GGA-PBE gives B1 AgCl a D_calc of 5.403 g/cm3, a mean nearest-neighbour (NN) spacing of 2.803 angstrom, an a of 5.606 angstrom and an average distance from the Ag site to its 6 nearest neighbors of 2.803 angstrom. Experimentally, it has a density of 5.6 g/cm³ (cerargyrite) and a = 5.514 Å (single crystal).